Calculated properties

Compound & System & Method & Remark & Result \\
\hline
Si–O bond cleavage in the low-k organosilicate cluster model Si(OSiH3)(CH3)2–OSiH3 by HF2⁻ with NH4⁺ in aqueous solution & reactants plus 3 explicit H2O, preformed etchant complex conc. 1 M, associative mechanism, alt. to lowest path found & r2SCAN-D4/SMD//B3LYP-D4 & this method missed its lab check & Gibbs energy barrier at 25 °C (largest rise from the reactants or any minimum reached first) 82.5 kJ/mol \\
the aqueous cleavage of the Si-H bond of SiH(SiH3)2-H (a cluster model of silicon) by F⁻ & no further explicit waters, etchant at 1 mol/L, associative path & LC-ωPBE-D3(BJ)/SMD//B3LYP-D4 & this method missed its lab check; rough, as its top isn't a saddle; with so few waters the barrier may be far off & Gibbs energy barrier at 25 °C (largest rise from the reactants or any minimum reached first) 87.7 kJ/mol; log10 of the Eyring rate per bond in s⁻¹ (25 °C, 1 mol/L of etchant) -2.6 \\
aqueous oxidation of the Si-H bond of SiF3-H by peracetic acid with HF & +3 explicit H2O, [preassociated etchant] = 1 M, stepwise oxidation & ωB97M-V/C-PCM//B3LYP-D4 & this method missed its lab check & Gibbs energy barrier at 25 °C (largest rise from the reactants or any minimum reached first, even off the path) 86.8 kJ/mol; log10 of the Eyring rate per bond in s⁻¹ (25 °C, 1 mol/L of preassociated etchant) -2.4 \\
aqueous cleavage of the Sn-O bond of Sn(CH3)(OH)2-OSn(OH)2CH3 (a cluster model of a tin-oxo resist) by acetic acid & pathway with the entering group first bound to the metal, at 1 M etchant with 3 more explicit waters & LC-ωPBE-D3(BJ)/SMD//B3LYP-D4 & this method missed its lab check; rough, as its top isn't a saddle; the metal has fewer neighbors than in many solids, so may react far more easily than its film; the metal may hold too few waters; ωB97M-V's barriers on metals are below measured ones; forms with a further bridge, which can be much lower, were left out & Gibbs energy barrier at 25 °C (largest rise from the reactants or any minimum reached first) 34.6 kJ/mol; log10 of the Eyring rate per bond in s⁻¹ (25 °C, 1 mol/L of etchant) 6.7 \\
water-induced Si–Br bond scission in the Si(SiH3)3–Br cluster model of post-halogen-etch Si in aqueous media & 1 M etchant, no further explicit water, direct path not via an adduct & ωB97M-V/C-PCM//B3LYP-D4 & this method missed its lab check; rough, as its top isn't a saddle & Gibbs energy barrier at 25 °C (largest rise from the reactants or any minimum reached first) 93.6 kJ/mol; log10 of the Eyring rate per bond in s⁻¹ (25 °C, in pure water) -3.6 \\
H3PO4-assisted hydrolysis of the Si–O bond in the silicon oxynitride cluster model Si(OH)3-OSi(NH2)3 in aqueous solution & 3 extra explicit H2O, [etchant] = 1 M, associative pathway & PBE0-D3(BJ)/SMD//B3LYP-D4 & this method missed its lab check & Gibbs energy barrier at 25 °C (largest rise from the reactants or any minimum reached first) 91.3 kJ/mol; log10 of the Eyring rate per bond in s⁻¹ (25 °C, 1 mol/L of etchant) -3.2 \\
reaction of H3O⁺(aq) with the WO3 model cluster WO2(OH)-OWO2OH that hydrolyzes the W–O bond & 1 explicit waters beyond the reactants, c(etchant) = 1 mol/L, hydrolysis & r2SCAN-D4/SMD//B3LYP-D4 & this method missed its lab check; rough, as its top isn't a saddle; the metal has fewer neighbors than in many solids, so may react far more easily than its film; the metal may hold too few waters; with so few waters the barrier may be far off; ωB97M-V's barriers on metals are below measured ones; forms with a further bridge, which can be much lower, were left out & Gibbs energy barrier at 25 °C (largest rise from the reactants or any minimum reached first) 46.3 kJ/mol; log10 of the Eyring rate per bond in s⁻¹ (25 °C, 1 mol/L of etchant) 4.7 \\
aqueous reaction of OH⁻ and N(CH3)4⁺ with Si(NH2)(OH)2-N(SiH3)2 (a model cluster for Si3N4) that breaks the Si–N bond & with 3 extra water molecules treated explicitly, 1 mol L⁻¹ preassembled etchant, via an associative pathway & r2SCAN-D4/SMD//B3LYP-D4 & this method missed its lab check; ωB97M-V's Si-N barriers are far below those from measured etch rates & Gibbs energy barrier at 25 °C (largest rise from the reactants or any minimum reached first) 61.4 kJ/mol; log10 of the Eyring rate per bond in s⁻¹ (25 °C, 1 mol/L of preassociated etchant) 2.0 \\
oxidation of the Ge–Si bond in the SiGe cluster model Ge(SiH3)3-SiH3 by ClO⁻ in water & 1 M etchant, +3 explicit H2O, multi-step oxidation & LC-ωPBE-D3(BJ)/SMD//B3LYP-D4 & this method missed its lab check; only the oxidant's O transfer was searched, and its Cl transfer may be much faster; ωB97M-V's barriers for Ge and SiGe are far above those from measured etch rates & Gibbs energy barrier at 25 °C (largest rise from the reactants or any minimum reached first) 70.2 kJ/mol; log10 of the Eyring rate per bond in s⁻¹ (25 °C, 1 mol/L of etchant) 0.5 \\
Ge-Ge bond oxidation of GeH(GeH3)2-GeH3 (germanium cluster model) by H2O2 with NH3 in aqueous solution & microsolvated by 3 additional waters, 1 M etchant with its components preassociated, oxidation in a single step & LC-ωPBE-D3(BJ)/SMD//B3LYP-D4 & this method missed its lab check; ωB97M-V's barriers for Ge and SiGe are far above those from measured etch rates & Gibbs energy barrier at 25 °C (largest rise from the reactants or any minimum reached first) 170.1 kJ/mol; log10 of the Eyring rate per bond in s⁻¹ (25 °C, 1 mol/L of preassociated etchant) -17.0 \\
acid hydrolysis of the Si-O bond in Si(OH)3-OH by aqueous H3O⁺ & 6 extra explicit H2O, [etchant] = 1 M, associative pathway & LC-ωPBE-D3(BJ)/SMD//B3LYP-D4 & this method missed its lab check; probably too high, as the hydronium must stay beside the bond & Gibbs energy barrier at 25 °C (largest rise from the reactants or any minimum reached first) 67.3 kJ/mol; log10 of the Eyring rate per bond in s⁻¹ (25 °C, 1 mol/L of etchant) 1.0 \\
reaction of H3PO4 with SiF-O in water that breaks its Si-O bond at a corner of the prism Si6O9, on the edge between the two triangles, with H at the other corners (cluster model of SiO2) & 3 added explicit waters, c(etchant) = 1 mol/L, associative path instead of the lowest path located & r2SCAN-D4/SMD//B3LYP-D4 & this method missed its lab check & Gibbs energy barrier at 25 °C (largest rise from the reactants or any minimum reached first) 70.3 kJ/mol \\
aqueous-phase Si–Si bond scission in the SiH2F-SiH3 cluster model of Si through acid hydrolysis by H3O⁺ & 3 extra explicit H2O, [etchant] = 1 M, associative pathway & ωB97M-V/C-PCM//B3LYP-D4 & this method missed its lab check; probably too high, as the hydronium must stay beside the bond & Gibbs energy barrier at 25 °C (largest rise from the reactants or any minimum reached first) 176.9 kJ/mol; log10 of the Eyring rate per bond in s⁻¹ (25 °C, 1 mol/L of etchant) -18.2 \\
aqueous cleavage of the Si-O bond of Si(CH=CH2)(CH3)2-OSiH3 (a cluster model of a silylated oxide or low-k film) by water (helped by H3PO4) & 3 extra explicit H2O, [etchant] = 1 M, associative pathway & LC-ωPBE-D3(BJ)/SMD//B3LYP-D4 & this method missed its lab check & Gibbs energy barrier at 25 °C (largest rise from the reactants or any minimum reached first) 101.0 kJ/mol; log10 of the Eyring rate per bond in s⁻¹ (25 °C, 1 mol/L of etchant) -4.9 \\
neutral hydrolysis in water of the Si–C linkage in SiF3–C2H5 (cluster model of a low-k film as made or after plasma exposure) & extra explicit H2O: 3, medium: pure water, path: associative, not the lowest found & ωB97M-V/SMD//B3LYP-D4 & this method missed its lab check & Gibbs energy barrier at 25 °C (largest rise from the reactants or any minimum reached first) 148.5 kJ/mol \\
cleavage of the Si–O bond by aqueous HF2⁻ in the Si(OH)3-OSi(OSiH3)3 cluster model of SiO2 & 3 added explicit waters, c(etchant) = 1 mol/L, associative path instead of the lowest path located & LC-ωPBE-D3(BJ)/SMD//B3LYP-D4 & this method missed its lab check & Gibbs energy barrier at 25 °C (largest rise from the reactants or any minimum reached first) 58.3 kJ/mol \\